{"formula": "orthorhombic LaPt", "sg": "Cmcm", "xc": "r²SCANh", "formation energy per atom [eV atom⁻¹]": -1.32, "expt.": "formation enthalpy = -199 kJ/mol (298 K, high temperature calorimetry)"}
{"formula": "orthorhombic Mn2Ni3Rh3", "sg": "Pmmm", "xc": "r²SCAN+SOC", "MAE density [MJ/m³]": 0.39, "magnetocrystalline energy [meV per magnetic atom]": 0.049}
{"formula": "amorphous Hf2Si2O5N2", "case": "Ni on Si's site, mean over sites", "xc": "hybrid DFT (HSE06)", "remark": "this method missed its lab check in oxides; a learned potential made the glass", "ε_vert(-1→0) − E_VBM [eV]": 0.18, "vertical charge transition level below the CBM, charge -1 to 0 [eV]": 4.17}
{"formula": "rhombohedral Rb2BaCr3F12", "sg": "R-3m", "xc": "DFT (r2SCAN)", "TC [K]": 92, "magnetic ordering temperature in the mean-field approximation [K]": 180, "paramagnetic Curie–Weiss temperature [K]": 180, "magnon bandwidth W [meV]": 42, "magnon stiffness constant D [meV Å²]": 26, "exchange stiffness A [pJ/m]": 0.36}
{"formula": "tetragonal CaScTaIr2", "sg": "I-4m2", "case": "193Ir Mössbauer parameters", "xc": "DFT (r2SCAN)", "iridium quadrupole splitting Δ [mm/s]": -4.44, "Ir-site Vzz [×10²¹ V/m²]": -28.4, "EFG asymmetry parameter η at the Ir site": 0.29}
{"formula": "tetragonal Ta3VMn2", "sg": "P4/mmm", "xc": "r²SCAN+SOC", "μ_orb of V (spins ∥ c) [Bohr magnetons]": -0.066, "m_orb(V) for M ∥ [110] [Bohr magnetons]": -0.057, "m_orb(Mn) for M ∥ [110] [Bohr magnetons]": -0.004}
{"formula": "tetragonal YCo2Zn4", "sg": "I4/mmm", "xc": "r²SCAN+SOC", "MAE density [MJ/m³]": 0.38, "magnetocrystalline energy [meV per magnetic atom]": 0.12}
{"formula": "tetragonal LaAuTe2", "sg": "P-42_1m", "case": "197Au Mössbauer parameters", "xc": "r²SCAN+rVV10", "gold quadrupole splitting Δ [mm/s]": 0.82, "Au-site Vzz [×10²¹ V/m²]": 7.75, "EFG asymmetry parameter η at the Au site": 0.00}
{"formula": "orthorhombic Y4Pd3Au", "sg": "Pmm2", "xc": "DFT (r2SCAN)", "Au-site Vzz [×10²¹ V/m²]": -18.0, "EFG asymmetry parameter η at the Au site": 0.78, "magnitude of the Au quadrupole coupling constant [MHz]": 239, "highest nuclear quadrupole resonance frequency of gold [MHz]": 131}
{"formula": "orthorhombic ErPt2Si", "sg": "Pnma", "xc": "DFT (r2SCAN)", "universal anisotropy index (5G_V/GR + KV/KR − 6)": 0.44}
{"formula": "tetragonal EuMn4Al8", "sg": "I4/mmm", "xc": "r²SCAN+U", "paramagnetic Curie–Weiss temperature [K]": -363}
{"formula": "triclinic CsPt(SO4)2", "sg": "P-1", "xc": "DFT (r2SCAN)", "root-mean-square displacement of Cs along one axis at 298 K [Å]": 0.146, "root-mean-square displacement of Pt along one axis at 298 K [Å]": 0.109, "root-mean-square displacement of S along one axis at 298 K [Å]": 0.119, "root-mean-square displacement of O along one axis at 298 K [Å]": 0.143}
{"formula": "rhombohedral Rb2BiMg3F12", "sg": "R-3m", "xc": "DFT (r2SCAN)", "nearest-neighbour bond length d(Mg–F) [Å]": 1.93, "nearest-neighbour bond length d(Bi–F) [Å]": 2.14, "nearest-neighbour bond length d(Rb–F) [Å]": 3.05}
{"formula": "hexagonal V4CoAuC2", "sg": "P-6m2", "xc": "DFT (r2SCAN)", "EFG asymmetry parameter η at the Co site": 0.18, "Au-site Vzz [×10²¹ V/m²]": -17.2, "EFG asymmetry parameter η at the Au site": 0.03}
{"formula": "NiPd2Pt", "sg": "C2/m", "xc": "DFT (r2SCAN)", "EFG asymmetry parameter η at the Pd site": 0.08}
{"formula": "orthorhombic Mn5As", "sg": "Cmmm", "xc": "r²SCAN+SOC", "MAE density [MJ/m³]": 0.066, "magnetocrystalline energy [meV per magnetic atom]": 0.0071}
{"formula": "orthorhombic V2O3F", "sg": "Cmcm", "xc": "r²SCAN+U", "root-mean-square displacement of V along one axis at 298 K [Å]": 0.065, "root-mean-square displacement of O along one axis at 298 K [Å]": 0.079, "root-mean-square displacement of F along one axis at 298 K [Å]": 0.091}
{"formula": "cubic VCrRuSi", "sg": "F-43m", "xc": "DFT (r2SCAN)", "magnon stiffness constant D [meV Å²]": 1670, "exchange stiffness A [pJ/m]": 13}
{"formula": "Sr2CuAu", "sg": "P21/m", "xc": "DFT (r2SCAN)", "Au-site Vzz [×10²¹ V/m²]": 15.1, "EFG asymmetry parameter η at the Au site": 0.74}
{"formula": "tetragonal CaLaP", "sg": "I4/mmm", "xc": "r²SCAN+rVV10", "EFG asymmetry parameter η at the La site": 0.00, "EFG asymmetry parameter η at the P site": 0.00}
{"formula": "monoclinic Ni2PdPt2", "sg": "C2/m", "xc": "DFT (r2SCAN)", "Ni-site Vzz [×10²¹ V/m²]": -2.54}
{"formula": "hexagonal Y3MnAlS7", "sg": "P6_3", "xc": "r²SCAN+SOC", "MAE density [MJ/m³]": -0.071, "magnetocrystalline energy [meV per magnetic atom]": -0.11}
{"formula": "monoclinic As2TeSe2", "sg": "C2/m", "case": "manganese-for-arsenic substitution (Mn_{As}), 4i site at (0.3, 0, 0.86), under the growth conditions most favorable for the defect", "xc": "r²SCAN+rVV10 with HSE06 band edges", "remark": "further charges may be stable", "E_f(q = +1, EF = E_VBM) [eV]": 0.08, "E_f(q = 0, EF = E_VBM) [eV]": 0.32, "E_f(q = -1, EF = E_VBM) [eV]": 0.68}
{"formula": "GaAl2VO6", "sg": "R3", "xc": "r²SCAN+SOC", "orbital moment μL of V for spins parallel to [−0.09 −0.04 1] [Bohr magnetons]": -0.023, "orbital moment μL of V for spins parallel to [0.01 1 0] [Bohr magnetons]": -0.035}